Computed values

Ag₂PdO₂ (No. 71)
functional: r²SCAN
computed Eg^dir: 1.13 eV